Computed values

| formula | symmetry | system | functional | remark | result |
|---|---|---|---|---|---|
| α-quartz O₂Si | - | defect pair of interstitial fluorine and aluminum substituting for silicon, charge-state-specific ground-state geometry | r2SCAN meta-GGA | the supercell may bias an open shell's anisotropy; not checked against measurements | rate of change of the formation energy with equibiaxial tensile strain in (001), charge -1, Fermi level at the top of the valence band -152 meV/%; strain derivative of the defect formation energy for uniaxial stress along [100] (tensile strain positive), charge state -1, EF at the VBM, minimum over defect orientations -81 meV/%; upper limit over orientations of the formation energy vs. tensile strain slope, uniaxial stress along [100], charge -1, Fermi energy at the valence band edge -45 meV/% |
| α-Al₂O₃ | - | defect pair of magnesium substituting for aluminum and germanium substituting for aluminum, charge-state-specific ground-state geometry | HSEsol | the supercell may bias an open shell's anisotropy; not checked against measurements | rate of change of the formation energy with equibiaxial tensile strain in (001), charge +1, Fermi level at the top of the valence band -73 meV/%; strain derivative of the defect formation energy for uniaxial stress along [100] (tensile strain positive), charge state +1, EF at the VBM, minimum over defect orientations -44 meV/%; upper limit over orientations of the formation energy vs. tensile strain slope, uniaxial stress along [100], charge +1, Fermi energy at the valence band edge 0 meV/% |
| β-Ga₂O₃ | #12 | defect pair of interstitial hydrogen and calcium substituting for gallium, charge-state-specific ground-state geometry | HSE06 hybrid DFT | the supercell may bias an open shell's anisotropy; not checked against measurements | rate of change of the formation energy with equibiaxial tensile strain in (001), charge +1, Fermi level at the top of the valence band -262 meV/%; dE^f/dε under [100] uniaxial tension, charge state +1, EF = EV -81 meV/% |
| monoclinic HfO₂ | - | defect pair of niobium substituting for hafnium and magnesium substituting for hafnium, charge-state-specific ground-state geometry | HSE06 hybrid DFT | the pair may not be bound; the supercell may bias an open shell's anisotropy; not checked against measurements | rate of change of the formation energy with equibiaxial tensile strain in (001), charge -3, Fermi level at the top of the valence band -131 meV/%; dE^f/dε under [100] uniaxial tension, charge state -3, EF = EV -138 meV/% |